MgCd2O3 in P-3m1, holes in the valence band
functional: r²SCAN + spin-orbit coupling
remark: The undoped crystal's own electrons and holes change the coefficient by 10 μV/K or more up to 10¹⁸ per cm³ at 900 K, and the second set's often at heavier doping and lower temperature too. Those values hang on the gap, and on giving electrons and holes the same relaxation time. r2SCAN usually makes a gap too narrow. HSE06 gives these bands a gap of 2.08 eV
Seebeck coefficient α for a doping density of 1e+18/cm³ at 300 K: 784 μV/K
Seebeck coefficient α for a doping density of 1e+19/cm³ at 300 K: 586 μV/K
Seebeck coefficient α for a doping density of 1e+20/cm³ at 300 K: 388 μV/K
Seebeck coefficient α for a doping density of 1e+21/cm³ at 300 K: 195 μV/K